According to DFT (r2SCAN), W (space group Im-3m) (constant hydrostatic P = 4 GPa, tension ∥ [100], other σ_ij relaxed, σ and ε referenced to the state under P alone) has a ΔH at tensile strain ε = 15% of 320.5 meV/atom, a ΔH at tensile strain ε = 17.5% of 394.7 meV/atom and a ΔH at tensile strain ε = 20% of 464.0 meV/atom. According to DFT (r2SCAN), AlNi (space group Pm-3m) (constant hydrostatic P = 8 GPa, tension ∥ [111], other σ_ij relaxed, σ and ε referenced to the state under P alone) (remark: past the first instability in r2SCAN) has a ΔH at tensile strain ε = 15% of 182.6 meV/atom, a ΔH at tensile strain ε = 17.5% of 230.1 meV/atom, a ΔH at tensile strain ε = 20% of 278.6 meV/atom, a ΔH at tensile strain ε = 22.5% of 327.7 meV/atom, a ΔH at tensile strain ε = 25% of 376.8 meV/atom and a ΔH at tensile strain ε = 27.5% of 425.5 meV/atom. According to DFT (r2SCAN), AlRu (space group Pm-3m) (constant hydrostatic P = 4 GPa, tension ∥ [111], other σ_ij relaxed, σ and ε referenced to the state under P alone) (remark: run without spin, though a magnetic state lies lower at the highest stress; past the first instability in r2SCAN) has a ΔH at tensile strain ε = 30% of 483.8 meV/atom. According to DFT (r2SCAN), InP (space group F-43m) (under a constant hydrostatic tension of 2 GPa, in tension along [100], other stresses relaxed, stress and strain counted from the hydrostatic state) has a ΔH at tensile strain ε = 15% of 120.4 meV/atom, a ΔH at tensile strain ε = 17.5% of 163.9 meV/atom, a ΔH at tensile strain ε = 20% of 213.4 meV/atom, a ΔH at tensile strain ε = 22.5% of 268.3 meV/atom, a ΔH at tensile strain ε = 25% of 327.9 meV/atom and a ΔH at tensile strain ε = 27.5% of 391.3 meV/atom. At the DFT (r2SCAN) level, Rh (space group Fm-3m) (constant hydrostatic P = 8 GPa, tension ∥ [111], other σ_ij relaxed, σ and ε referenced to the state under P alone) (remark: run without spin, though a magnetic state lies lower at the highest stress; past the first instability in r2SCAN) shows a ΔH at tensile strain ε = 25% of 696.9 meV/atom and a ΔH at tensile strain ε = 27.5% of 786.0 meV/atom.